With r²SCAN, we obtain for RbMg(O2)3 (R-3) an atomic volume of 14.0 Å3/atom. With r²SCAN, we obtain for Li11Bi2I5 (R3m) a crystal density of 3.64 g/cm³, an E_hull (compound itself excluded from the hull) of 35 meV per atom and a cohesion energy of 2.58 eV atom⁻¹.